- monoclinic IGZO (space group P2/m), N_O-Zn_Ga complex, ordered cation arrangement, O site bonded to 2 Ga and 2 Zn at 2.03 Å on average, net magnetization 1 μB (q = -1), 0 μB (q = -2): DD-r2SCAN (remark: the pair isn't bound at some charges; such barriers missed their lab check, and real ones can be far lower) classical barrier to electron trapping by the defect in charge state -1, from configuration-coordinate curves 0.08 eV, electron capture barrier from Marcus theory (initial charge state -1) 0.07 eV, classical hole capture barrier at charge -2 from the configuration coordinate diagram 2.20 eV, Marcus hole-capture barrier, q = -2 0.86 eV
- bare (010) facet of the β polymorph of Ga2O3, ordered monolayer of the carboxylic acid C9H18O2 (R-COOH → RCOO* + H*, R = octyl, H* on a surface anion), 4.37 × 10¹⁴ molecules/cm², 3 per cell: rev-vdW-DF2 number of gauche defects in the tails 0 per cell, mean number of adsorbate–substrate bonds 2 per molecule, mean d(O_mol–Ga_surf) 2.06 angstrom
- amorphous Al2O3 film with TiN(001) top and bottom electrodes, N atom (bonded to 6 Ti at 2.10 to 2.12 Å; 3.0 Å from the defect's centre; 2.1 Å into the electrode from the electrode's other outer plane) at O on N's site (4.2 Å into the electrode from the electrode's outer plane) in a stack: r2SCAN ΔSCF (remark: atoms' shifts narrowly missed their lab check; one small model of the interface; the stack has a lower, rebuilt form) ΔBE (N 1s, same atom, with defect minus without) 0.10 eV
- H interstitial adjacent to the Ga-terminated GaAs(001)/HfO2 interface, 2.5 Å into the GaAs from interface 2, the lower cation-terminated (001) face of GaAs against HfO2, bonded to 1 As at charge +1, bonded to 1 Ga at charge -1: hybrid DFT (HSE06) (remark: one site in one model; this method missed its lab check; includes rebonding) ΔQ = (Σ mi ΔR_i²)^½ between charge states +1 and -1 13.0 amu^½ Å
- ordered Hf0.5Zr0.5O2 (space group Pc), Al_Hf-Si_Hf complex, polar orthorhombic phase, Hf and Zr in alternate (001) planes, charge -1, atom: Si with 4 O at 1.64 to 1.69 Å, part of the defect: PBEsol ΔSCF on r2SCAN geometries (remark: such values missed their lab check; the frozen core may make Si's shifts 10 to 20% too large) Si 2p core-level shift with respect to Si_Hf in the 0 charge state -0.42 eV
- monoclinic (P21/c) Hf0.5Zr0.5O2 with Y on 6.25% of cation sites and H on 3.12% of anion sites, unstressed, disorder represented by a single Hf15Zr15Y2O62H2 quasirandom cell: DFT (r2SCAN) (remark: not checked against measurements) one third of the trace of the optical dielectric tensor 4.65
- initially clean InP(110) after adsorption of 1.4 I atoms per nm², reaction 1/2 I2(g) → I(surface), 1.47 nm^2 surface supercell: HSE06//r2SCAN+rVV10 (remark: r2SCAN+rVV10 missed its lab check on metals) mean ΔE_rxn from zero up to this coverage -0.93 eV
- hydroxylated (-111) surface of monoclinic HfO2 with 2.3 terminal and 2.3 bridging OH groups per nm², surface Hf atom (bonded to 6 O, and to F of the adsorbate; 1.6 Å below the adsorbate-free surface's top heavy atom) beside intact adsorbed SiF2, surface coverage 0.76 nm⁻²: r2SCAN ΔSCF on r2SCAN+rVV10 geometries (remark: its lab check passed, but had no case like this; less sure for a transition metal in a compound) Hf 4f7/2 relative binding energy (substrate line set to zero) 0.41 eV, initial-state component of the Hf 4f7/2 binding energy shift with respect to the substrate line 0.30 eV, final-state contribution to the Hf 4f7/2 core-level shift relative to the substrate peak 0.11 eV
- gas-phase dissociative electron attachment e⁻ + SiF3(NEt2) → SiF3⁻ + NEt2: CCSD(T)//ωB97X-D3(BJ) (remark: not checked against measurements) thermodynamic threshold (T = 0 K) 2.20 eV
- crystalline GaAlAs2 (P-4m2) with 6.8×10²⁰ cm⁻³ of S impurities at 3.12% As-site occupancy, chemically ordered alloy, periodic neutral impurities, r2SCAN lattice of the undoped host, spin-orbit coupling neglected: LAK on r2SCAN geometries (remark: not checked against measurements) doping-induced energy shift of the bottom level of the split CB edge manifold -0.200 eV, spectral weight carried by the lowest level arising from the conduction-band-edge splitting 34 %, doping-induced shift of the second-lowest level of the split conduction band edge -0.046 eV, Bloch spectral weight of the next-to-lowest level of the split CB edge 48 %, energy shift upon doping of the third-lowest level of the split conduction band minimum 0.089 eV, spectral weight of level 3 (third-lowest in energy) of the split conduction band edge 13 %
- a-In–Ga–Zn–O with cation ratio In:Ga:Zn = 2:1:1, In atom (neighbours O at 2.10, 2.17, 2.19, 2.25, 2.31 and 2.32 Å; nearest metal Ga at 3.24 Å; 5.18 Å from the defect) at an O vacancy holding one H (charge 0; as H on metal; the missing O was bonded to 1 In, 1 Ga and 1 Zn; nearest metals Ga at 1.7 Å, Zn at 1.9 Å, In at 2.5 Å, In at 3.7 Å and In at 3.9 Å): HSE06 on r2SCAN geometries (remark: not checked against measurements; a learned potential made the glass; it may ionize in a larger cell; this method's Ga and In couplings were 30 to 70% too small in two measured radicals; the isotropic part lacks core polarization; this form is never the stable one in HSE06) Fermi contact term for ¹¹⁵In 176 MHz, smallest-magnitude eigenvalue of the In-115 hyperfine matrix 171 MHz, ¹¹⁵In hyperfine interaction along the principal axis of second-strongest coupling 171 MHz, strongest principal hyperfine coupling to the indium-115 nucleus 185 MHz
- interstitial H near the SiO2/GaN(1-100) interface, 3.3 Å from interface 1 in a-SiO2, bonded to 1 O for q = +1 and to 1 Si for q = -1: hybrid DFT (HSE06) (remark: one site in one model; its depth differs with its charge; this method missed its lab check) effective correlation energy U_eff at charge state 0 -3.27 eV
- cubic yttria (space group Ia-3), Ca_Y-H_i complex, charge 0, C1 symmetry, atom: the defect's H, with 1 O, 2 Y and 1 Ca as neighbours: DFT (r2SCAN) H···O distance to the nearest acceptor that the O–H bond points toward 2 angstrom, donor–acceptor distance d(O···O) for the closest acceptor faced by O–H 2.81 angstrom, ∠O–H···O (nearest acceptor faced by O–H) 137 deg
- gas-phase dissociation SnMe3(NiPr2) → SnMe3 + NiPr2: r2SCAN-D4//ωB97X-D3(BJ) (remark: not checked against measurements) 0 K bond dissociation energy 2.34 eV
- interstitial H near the interface of SiO2 on Si0.75Ge0.25(110) strained to Si, 9.4 Å into the Si0.75Ge0.25 from interface 2, bonded to 1 Ge + 1 Si at charge +1, bonded to 1 Si at charge -1: hybrid DFT (HSE06) (remark: one site in one model) total spin moment in charge state +1 0.00 μ_B, nearest-neighbour distance of the H atom (H–Si), q = +1 1.574 angstrom, intrinsic atomic orbital charge, H atom, q = +1 -0.11 e
- unsupported (001) nanosheet comprising 6 cationic layers of m-Hf0.5Zr0.5O2 (P21/c), Hf/Zr planar ordering, 2×1 surface supercell, bare, 2 La_Hf and 1 V_O per 53 Å² cell, dopants in the outermost cation layer at the face that was at the lower vacuum level before doping: r2SCAN+rVV10 (remark: this method missed its lab check; includes a lasting rearrangement of the host) segregation energy, E(La at site) − E(La at slab centre) -1.304 eV per La
- H2O adsorbed on the Ir(211) surface precovered with 12.8 × 10^14 F atoms/cm², cell cross-section 1.09 nm^2: rev-vdW-DF2 (remark: this method missed its lab check on clean surfaces; the layer rearranges into a higher form than its reference, and a lower one may exist) adsorption energy E_ads (negative = bound) -1.45 eV, ΔΔE_ads vs. clean surface (positive = weaker binding) -0.73 eV
- amorphous Hf2Si2O5N2, reaction Si-N + HBr → Si-Br + H-N of one molecule with one Si-N bond, at one 1.72 Å bond picked as typical, with the attacked Si bonded to 2 O and 2 N, and the leaving N to 3 Si at angles of 109° and 128° to the bond: r2SCAN+rVV10 (remark: a learned potential made the glass; the molecule splits at another bond first; the attacked bond doesn't fully break) computed HOMO–LUMO gap of the product cell at Γ 3.32 eV
- dissociation of CHCCHC* into CCHCC* and H* on the Si-terminated HfSi(210) surface (lattice parameters b < c < a): r2SCAN+rVV10//rev-vdW-DF2 (remark: the same calculation in rev-vdW-DF2 missed its lab check) intrinsic activation energy of the surface step, from the adsorbed reactant 1.28 eV
- gaseous MoF5(OH), name: pentafluoro(hydroxo)molybdenum: binary-encounter-Bethe (BEB) theory on G0W0 levels//ωB97X-D3(BJ) (remark: not checked against measurements) total electron impact ionisation cross-section at 200 eV 10.9 Å², total electron impact ionisation cross-section at 500 eV 7.21 Å², total electron impact ionisation cross-section at 1000 eV 4.60 Å²
- SiC (space group P63mc), N on C's site at the Si core of the Frank partial of vacancy type, 4H polytype, Burgers vector 1/4[0001], line along ⟨11-20⟩, fault plane (0001), lowest core structure found, one defect per 12.3 Å of line: DFT (r2SCAN) (remark: this method missed its lab check in Si) dislocation binding energy for a Fermi level 0.57 eV above the valence band maximum, positive if attractive 0.40 eV, dislocation binding energy for a Fermi level 1.74 eV above the valence band maximum, positive if attractive 0.80 eV
- alpha-quartz SiO2 (space group P3221), Zr on Si's site next to interstitial H, net spin 0 μB at charge +1 and 1 μB at charge 0: DFT (r2SCAN) (remark: one charge is never the lowest (negative U); such values missed their lab check) photoluminescence linewidth at 0 K for recombination of a valence-band hole with the defect in charge state 0 0.63 eV
- reaction HI* → H* + I* on Al/Ni-terminated NiAl(110) precovered with 7.5 I per nm², cell cross-section 0.94 nm^2: RPBE//rev-vdW-DF2 (remark: the barrier may be too high, as the path starts above the reactants' lowest state; the layer rearranges into a higher form than its reference, and a lower one may exist) intrinsic activation energy of the surface step, from the adsorbed reactant 1.06 eV, transition-state energy referenced to the vapor-phase reactant 1.08 eV
- single Rh-for-Pt substitution in the uppermost atomic plane of Pt(111): RPBE on rescaled rev-vdW-DF2 geometries (remark: the same calculation in rev-vdW-DF2 missed its lab check on pure metals) substitution energy of Rh for Pt relative to bulk Rh and bulk Pt 0.32 eV, segregation energy E_seg with respect to the same type of site at a depth of 4.6 Å (negative if this site is favoured) 0.38 eV
- antiparallel heterobilayer of MgCl2 on PtS2 undergoing interlayer sliding from AbC AcB to AbC BaC, site order bottom to top, uppercase = anion, coherently strained layers: r2SCAN+rVV10 (remark: not checked against measurements) lattice parameter a 3.554 angstrom, PtS2 layer strain (biaxial) 0.75 %, MgCl2 layer strain (biaxial) -1.63 %, change in the vacuum-to-vacuum electric potential difference, top minus bottom -42.6 mV, switchable 2D sheet polarization (half the size of the change in dipole per area normal to the plane) 0.189 pC/m, interlayer binding energy in AbC BaC stacking 13.68 meV/Å^2
- Cu_In + H near the interface of amorphous HfO2 on amorphous In2O3, at a depth of 3.2 Å in amorphous In2O3 from interface 1: HISS (remark: one site in one model; includes a wider rearrangement of the stack; its depth differs with its charge; not checked against measurements) passivation reaction energy referenced to H2 molecules, with the Fermi level at mid-gap of amorphous In2O3 (negative = exothermic) -2.73 eV
- Ga replacing Hf near the interface of an amorphous HfO2 layer on amorphous InGaZn4O7, site in the amorphous HfO2 film, 1.2 Å off interface 2, CN = 6 (O): hybrid DFT (HSE06) (remark: one site in one model; a metastable level; not converged with the cell's size; this method missed its lab check; includes rebonding) vertical trap level ET − EV(a-InGaZn4O7) for charge 0 → -1 2.61 eV, lattice relaxation energy following the vertical 0 → -1 transition 1.60 eV, ΔQ = (Σ mi ΔR_i²)^½ between charge states 0 and -1 10.5 amu^½ Å
- bare La2O3(0001) in its hexagonal polymorph, ordered monolayer of the thiol C6H6S (R-SH → RS* + H*, R = phenyl, H* on a surface anion), 2.99 × 10¹⁴ molecules/cm², 2 per cell: BEEF-vdW on rev-vdW-DF2 geometries (remark: not checked against measurements; includes a rearrangement of the surface) per-molecule reaction energy ΔEr (from the uncoated surface and gaseous reactant, ΔEr < 0 favorable) -1.08 eV
- Al-terminated Ni2Al3(10-11) with an adlayer of C atoms, cell cross-section 1.21 nm^2: RPBE//rev-vdW-DF2 (remark: not checked against measurements) E_form per adsorbate (mean, 0.8 nm⁻², reference states CH4(g), H2(g)) 1.38 eV, E_form per adsorbate (mean, 4.1 nm⁻², reference states CH4(g), H2(g)) 1.81 eV
- V2AlC (space group P63/mmc), interstitial Rh: PBEsol on r2SCAN geometries (remark: not checked against measurements) solution energy of Rh relative to bulk Rh 2.17 eV
- gaseous MoO(OEt), name: ethoxooxomolybdenum: binary-encounter-Bethe (BEB) theory on G0W0 levels//ωB97X-D3(BJ) (remark: not checked against measurements) total electron impact ionisation cross-section at 50 eV 13.5 Å², total electron impact ionisation cross-section at 70 eV 14.5 Å², total electron impact ionisation cross-section at 100 eV 14.3 Å², total electron impact ionisation cross-section at 200 eV 11.7 Å², total electron impact ionisation cross-section at 500 eV 7.03 Å², total electron impact ionisation cross-section at 1000 eV 4.31 Å²
- trigonal tungsten semicarbide (space group P-31m), vacancy-assisted Rh migration, W-site substitutional–vacancy pair, vacancy also on the W site: DFT (r2SCAN) Bader charge of Rh in the lowest-energy configuration -0.08 e, magnetic moment of Rh in the lowest-energy state 0 μ_B, defect-induced volume change upon relaxation, lowest-energy state -4.8 Å³, nearest rhodium-carbon separation in the lowest-energy state 2.04 angstrom